Within LAK on r²SCAN geometries, an O atom (bonded to 1 In, 2 Ga and 1 Zn; 2.83 Å from the defect) at interstitial H (charge -1; as H on metal; nearest metals Ga at 1.5 Å, Zn at 2.3 Å, Ga at 3.1 Å, Ga at 3.2 Å and Ga at 3.2 Å) in amorphous In-Ga-Zn oxide (In:Ga:Zn = 1:2:1) (remark: such values missed their lab check; a learned potential made the glass; usually not the lowest form at this charge; the sign means little, as η is near 1) is found to have a ¹⁷O quadrupolar coupling constant C_Q of 1.39 MHz.
an extra Ni atom in amorphous SiOCN with 11% H (charge +1, mean over cells' lowest sites) was studied in r²SCAN (remark: this method missed its lab check; the glass is a bond-switching model), where its distance between Ni and the closest atom equals 1.99 Å.
Within PBEsol (partly with r²SCAN force constants) + T-matrix and Boltzmann transport, copper on the hafnium site in monoclinic HfO2 (charge -2, 1 unpaired electron, Cu relaxed off the site, no free-carrier scattering, 1e20 defects/cm³, axes a < b < c) (remark: the same calculation in r2SCAN missed its lab check on dopants that give free carriers; the defect's scattering is probably a little low; leaves out scattering by the defect's spin or reorientation; the host's anharmonic force constants fit less well than usual) is found to have a κL along a at 300 K of 10.1 W m-1 K-1, a lattice contribution to the thermal conductivity along [010] at 300 K of 11.6 W m-1 K-1 and a lattice thermal conductivity perpendicular to the ab plane at 300 K of 8.69 W m-1 K-1.
Within ωB97M-V with measured sublimation enthalpies, the reaction Ir(CH2CHCHCH2)Cp(g) + CH3OH(g) → Ir(s) + 9/2 C2H2(g) + CO(g) + 3 H2(g) (remark: this method missed its lab check) is found to have a ΔH_298K for the reaction of 9.28 eV.
Within r²SCAN+rVV10, the band of the scissor of NH2 bonded to Si (3 modes per cell) at the reacting site before the step N-H* + Si(nPr)(OMe)3 → N-Si(nPr)(OMe)2* + MeOH on β-Si3N4(0001) with 6.0 NH2 and 6.0 NH per nm² (1.5 nm² cell) (remark: not checked against measurements) is found to have an absolute IR intensity A per cell (E-field perpendicular to the surface) of 94 km/mol.
Within PBEsol + non-self-consistent spin-orbit coupling on rescaled r²SCAN geometries, an isolated [110] nanowire with a diameter of 0.48 nm, made of Mo2N in I41/amd (9 atoms per repeat, as Mo6N3, 300 K, current along the wire) (remark: not checked against measurements; partly reconstructed from the ideal cut; functionals differ widely on its moments) is found to have a ballistic conductance for a Fermi level shift of -0.2 eV of 1.74 G₀, a ballistic conductance for a Fermi level shift of -0.1 eV of 1.37 G₀, a ballistic conductance for a Fermi level shift of +0.1 eV of 0.843 G₀ and a ballistic conductance for a Fermi level shift of +0.2 eV of 0.142 G₀.
Within r²SCAN, an O atom (bonded to 3 Zn; 3.32 Å from the defect) at interstitial H (charge +1; as a hydroxyl; nearest metals Zn at 2.4 Å, Zn at 2.5 Å, Zn at 2.7 Å, In at 2.8 Å and Zn at 3.0 Å) in amorphous oxide of In and Zn in the atomic ratio 1:3 (remark: such values missed their lab check; a learned potential made the glass) is found to have a ¹⁷O quadrupolar coupling constant C_Q of 4.04 MHz and a η (EFG) of 0.53.
An O atom (bonded to 3 In and 1 Zn; 3.50 Å from the defect) at an O vacancy holding one H (charge -1; as H on metal; the missing O was bonded to 3 In and 1 Zn; nearest metals In at 2.0 Å, In at 2.0 Å, Zn at 2.3 Å, In at 2.7 Å and Zn at 3.2 Å) in amorphous In-Ga-Zn oxide (In:Ga:Zn = 4:2:3) was studied in r²SCAN (remark: such values missed their lab check; a learned potential made the glass; it may ionize in a larger cell; metals trap two of the electrons, and in HSE06 such forms are almost never as stable as charge +1), where its ¹⁷O quadrupolar coupling constant C_Q equals 2.33 MHz and its η (EFG) equals 0.77.
a wurtzite Al0.67Sc0.33N(0001) film sandwiched between two Pt(111) electrodes under short-circuit boundary conditions (8 cation planes thick, ordered alloy with zigzag chains of the rarer cation, fcc Pt strained to fit the film, abrupt single-domain model, polarized from bottom to top, with one added N atom in the bottom electrode, one per 55 Å², neutral cell, planes counted from the interface that the polarization points away from) was studied in r²SCAN+rVV10 (remark: not checked against measurements), where its average Bader charge of the cations in cation plane 1 equals 2.23 e, its average Bader charge of the cations in cation plane 2 equals 2.23 e, its average Bader charge of the cations in cation plane 3 equals 2.23 e, its average Bader charge of the cations in cation plane 4 equals 2.23 e, its average Bader charge of the cations in cation plane 5 equals 2.23 e and its average Bader charge of the cations in cation plane 6 equals 2.23 e.
A neutral S atom on As's site in clean GaAs(001)-c(4×4)β surface (1.28 nm² cell) was studied in rev-vdW-DF2//r²SCAN+rVV10 (remark: r2SCAN+rVV10 missed its lab check; may include the trapping of the dopant's carrier), where its surface segregation energy relative to the eighth atomic layer (negative when favoured) equals 0.36 eV, its segregation energy from layer 8 to layer 4, negative if favorable equals -0.51 eV and its segregation energy to the sixth atomic layer, referenced to the eighth layer (negative if favorable) equals -0.10 eV.
Within PBE0-D3(BJ) on r²SCAN+rVV10 geometries, the reaction Al-O + H2O → Al-OH + H-O of one molecule with one Al-O bond in amorphous-phase LaAlO3 (mean over 3 typical bonds) (remark: the same calculation in r2SCAN+rVV10 missed its lab check on reaction energies; a learned potential made the glass; the search is unsure in glasses with a metal; many such bonds gave no path; at some sites the attacked bond doesn't fully break) is found to have a ΔrE relative to the infinitely separated molecule and glass, negative if exoergic of 0.42 eV.
a Si dangling bond (backed by three N) with added F near the interface of Si3N4 on the polar faces of GaN (5.1 Å into the amorphous Si3N4 from interface 2, the N face, (000-1), of GaN against Si3N4) was studied in HSE (remark: one site in one model; shallow levels aren't counted; a lower structure may be missing), where its charge state with the lowest formation energy at every Fermi level in the GaN gap equals 0.00 e.
Within r²SCAN+rVV10 on rescaled r²SCAN geometries, N migration by the interstitial mechanism in RuO2 in P42/mnm (at rest N takes a site of O and pushes that atom out) (remark: not checked against measurements; run without spin, though r2SCAN would give the crystal moments) is found to have a 3D migration energy barrier Em without zero-point correction of 1.37 eV and a ZPE-corrected 3D migration barrier (ZPE from r2SCAN) of 1.33 eV.
A vacancy on Te's site in ZnTe in F-43m (charge +2) was studied in HSE06 (partly with r²SCAN force constants) + T-matrix (remark: not checked against measurements; the defect's scattering is probably a little low; a charged defect's resonance can depend on the cell's size; a lower structure may have been missed; this charge state may not be the stable one), where its lowest phonon resonance frequency (sharp or broad resonance) in the scattering phase shifts equals 2.5 THz.
Within HSE, a near-interface O vacancy with 2 Y replacing 2 adjacent Hf, for monoclinic HfO2(001) on amorphous SiO2 (0.7 Å into the monoclinic HfO2 from interface 1) (remark: one site in one model; this method missed its lab check) is found to have an E(0/-1) − Ev, m-HfO2 of 5.15 eV.
Within r²SCAN, an O atom (bonded to 1 In and 3 Ga; 2.51 Å from the defect) at an O vacancy (charge +2; the missing O was bonded to 2 In and 2 Ga; nearest metals In at 2.0 Å, Ga at 2.3 Å, Ga at 2.4 Å, In at 2.5 Å and In at 3.5 Å) in amorphous oxide of In and Ga in the atomic ratio 1:2 (remark: not checked against measurements; a learned potential made the glass; without the cell's charged background, about 0.2 eV higher per unit of positive charge; with the core hole its sign may differ) is found to have an O 1s binding energy shift without final-state effects, relative to the O average in the defect-free film of 0.74 eV and a change in the atom's initial-state O 1s binding energy on introducing the defect of 0.45 eV.
Within r²SCAN on r²SCAN+rVV10 geometries, an isolated MgO(100) slab of 7 cation planes built from the B1 (Fm-3m) phase (3×3 cell, bare, doped with 1 Be for Mg per 79 Å² cell, dopants in the outermost cation layer) (remark: not checked against measurements) is found to have a solution energy (taking up wurtzite BeO and giving off rock-salt MgO) of 1.523 eV per Be and a Δ(E_vac,near − E_vac,far) on doping (faces near to and far from the dopants) of 0.27 eV.
The reaction O-SiCl3* + H2O + pyridine → O-SiCl2(OH)* + pyridine·HCl (co-reactant's ligand exchange; following O-H* + SiCl4 → O-SiCl3* + HCl; the grafted Si is bonded to one O of the surface) on α-cristobalite SiO2(101) with 4.9 single silanols per nm² (1.63 nm² cell) was studied in HSE06-D3(BJ)//r²SCAN+rVV10 with a ωB97M-V cluster correction (remark: r2SCAN+rVV10 missed its lab check on barriers; a higher saddle may lie on the way; the saddle covers only a later part of the step), where its ΔE‡ relative to the adsorbed reactants equals 0.25 eV, its saddle-point energy relative to the reactant asymptote equals -1.50 eV and its effective barrier with desorption included (largest climb from any state to a later one along the reaction path) equals 1.57 eV.
A C atom (in C2H6N; bonded to 3 H and N; one of 2 alike) of the adsorbed product of the step Hf(NMe2)4 → Hf(NMe2)3* + NMe2* on bare Ge(100), with buckled dimers (p(2×2)) (coverage 0.78 per nm²) was studied in HSE06 ΔSCF on r²SCAN+rVV10 geometries (remark: not checked against measurements; the product may have lower forms), where its core-level shift of C 1s, referenced to C bonded to 3 H and N in isolated Hf(NMe2)4, mean of 8 such atoms equals -0.95 eV.
one P atom on free-standing monolayer 1H-MoS2 with O in place of one S of the upper face was studied in r²SCAN+rVV10 (remark: not checked against measurements), where its further energy gain over its best ordinary site (at a site where it displaces an atom of the sheet, at coarser settings) equals 1.76 eV.
Within r²SCAN-D4//ωB97X-D3(BJ), an intermediate of the gas-phase ligand exchange Ru(CH3)Cp(CO)2 + GeH4 → RuHCp(CO)2 + GeH3CH3 (singlet, whose only reacting bonds are the old Ru-C and the new Ru-H) (remark: not checked against measurements) is found to have an enthalpy relative to the separated reactants at 298 K of 159.4 kJ mol⁻¹.
Within transition-state theory on RPBE//r²SCAN+rVV10, the etch step *OH + *OH → *O + H2O(g) (H2O forming from OH and a neighbouring OH; once the site has reacted with 2 HCl) on hexagonal La2O3, clean (0001) surface (1.20 nm² cell) (remark: not checked against measurements; other bonds change too; the initial surface may have a lower form) is found to have a barrier-crossing rate constant at 25 °C, expressed as log10(k/s⁻¹) of -2.4, a barrier-crossing rate constant at 250 °C, expressed as log10(k/s⁻¹) of 4.1 and a barrier-crossing rate constant at 600 °C, expressed as log10(k/s⁻¹) of 7.5.
The reaction O-H* + O-GaEt2* → (O)2GaEt* + C2H6 (later ligand exchange; following O-H* + GaEt3 → O-GaEt2* + C2H6; the grafted Ga is bonded to one O and one OH of the surface) on hydroxylated bixbyite In2O3(111) with 3.4×10¹⁴ cm⁻² bridging OH groups (1.78 nm² cell) was studied in r²SCAN+rVV10, where its Bader partial charge of the reacting oxygen atom at the transition state equals -1.25 e, its Bader partial charge of the reacting hydrogen atom at the transition state equals 0.40 e, its Bader partial charge of the reacting gallium atom at the transition state equals 1.59 e and its Bader partial charge of the reacting carbon atom at the transition state equals -0.39 e.
the reaction HCOOH* → HCO* + OH* on Mo(110) precovered with 2.3 (Cp) per nm² (1.75 nm² cell) was studied in optB88-vdW//rev-vdW-DF2 (remark: the same calculation in rev-vdW-DF2 missed its lab check on clean surfaces' barriers; the clean surface's cell may differ in width), where its ΔEa,app (covered − clean), with gas-phase reference states equals -0.07 eV.